According to DFT (PBE), intermetallic TaOs3 (P63/mmc, #194) has a G of 126.9 GPa and an E-modulus of 338 GPa.
At the DFT (PBE) level, intermetallic KAg (Pm-3m, #221) shows a formation energy per atom of 0.09 eV atom⁻¹.
At the HSE06 hybrid DFT level, Br2Mg3S4Si (I41/amd, #141) shows a calculated band gap Eg of 3.01 eV.
At the r2SCAN meta-GGA level, ThTi2O6 (C2/m) shows an incompressibility of 161 GPa.
According to r2SCAN+rVV10, Tl2PdBr6 (Fm-3m) has a formation energy per atom of -0.66 eV atom⁻¹.
At the r2SCAN meta-GGA level, intermetallic OsZn (P-6m2, #187) shows a density of 15.33 g/cm^3, an E_coh per atom of 4.58 eV atom⁻¹ and a density of states at the Fermi level of 0.68 per eV per atom.
At the r2SCAN meta-GGA level, intermetallic YbMgPb (Pnma, #62) shows a volume of 27.0 Å³/atom.
According to r2SCAN+rVV10, intermetallic BaCuBi (P63/mmc, #194) has a density of 7.50 g/cm^3, an energy above the lowest-energy combination of other phases of 62 meV/atom and an E_coh per atom of 3.64 eV atom⁻¹.